Crystal	Symmetry	Functional	G_VRH [GPa]	VRH-averaged elastic modulus E [GPa]	Highest phonon frequency at q = 0 for the cell used in the calculation [cm^-1]	Energy relative to the composition-weighted average of K2TiF6 and Tl2TiF6 in their P-3m1 forms [meV atom⁻¹]	VRH Poisson's ratio	Speed of sound (longitudinal, polycrystalline) [km s⁻¹]
KTlTiF6	P3m1	SevenNet-0 (machine-learned potential)	8.07	21.80	564.7	1.968	0.351	2.801